First-principles data

When an O atom (neighbours Ga at 1.88 Å (which has 4 O), Ga at 1.90 Å (4 O), Zn at 1.98 Å (4 O)) in amorphous InGaZnO4 of low density (5.24 g/cm³) (defect-free, quenched sample 2, 1 eV broadening, energy scale calibrated to ZnO's measured peak) is calculated with r²SCAN with half a core hole (remark: not checked against measurements; a learned potential made the glass), the O K-edge XANES peak height (absolute cross section, peak 1 of 2) is 1.03 Mb and the cross section at the 2nd of 2 maxima in the O K-edge NEXAFS is 1.11 Mb.